DFT results

* reactant complex of the gas-phase ligand exchange Ni(tmeda)Cl2 + SiH2Cl2 → NiH(tmeda)Cl + SiHCl3, triplet; tmeda: tetramethylethylenediamine: ωB97X-D3(BJ) molar entropy at 298 K and 1 bar referenced to the isolated reactants -170.2 J/(mol K), length of the additional Ni-Cl bond between the two reactants 2.89 angstrom, Mayer bond order of the additional Ni–Cl bond between the two reactants 0.15, overall charge on the first reactant's atoms by Hirshfeld (stockholder) partitioning 0.02 e, excess of spin-up over spin-down electrons on the first reactant's atoms 1.97
* reactant complex of the gas-phase reaction Hf(CH3O)(MeCp)2(CH3) + B(OH)(OSiH3)2 → Hf(OB(OSiH3)2)(CH3O)(MeCp)(CH3) + MeCpH, singlet; second reactant: a molecular model of boron's hydroxyl; surface modeled: silica; MeCpH: 1-methylcyclopentadiene: ωB97X-D3(BJ) molar entropy at 298 K and 1 bar referenced to the isolated reactants -242.2 J/(mol K), length of the additional O-B bond between the two reactants 1.50 angstrom, Mayer bond order of the additional O–B bond between the two reactants 0.79, overall charge on the first reactant's atoms by Hirshfeld (stockholder) partitioning 0.25 e
* the product complex of the gas-phase silylation IrCl3 + Si2H6 → Ir(SiH3)Cl2 + SiH3Cl, triplet: ωB97X-D3(BJ) molar entropy at 298 K and 1 bar referenced to the isolated reactants -149.1 J/(mol K), length of the additional Ir-Si bond between the two reactants 2.63 angstrom, Mayer bond order of the additional Ir–Si bond between the two reactants 0.27, length of the additional Ir-H bond between the two reactants 1.83 angstrom, Mayer bond order of the additional Ir–H bond between the two reactants 0.25, overall charge on the first reactant's atoms by Hirshfeld (stockholder) partitioning -0.24 e
* the product complex of the gas-phase ligand exchange IrCl3 + Si2H6 → IrHCl2 + SiH3SiH2Cl, triplet: ωB97X-D3(BJ) molar entropy at 298 K and 1 bar referenced to the isolated reactants -161.4 J/(mol K), length of the additional Ir-Si bond between the two reactants 2.96 angstrom, Mayer bond order of the additional Ir–Si bond between the two reactants 0.15, length of the additional Ir-H bond between the two reactants 1.89 angstrom, Mayer bond order of the additional Ir–H bond between the two reactants 0.21, overall charge on the first reactant's atoms by Hirshfeld (stockholder) partitioning -0.22 e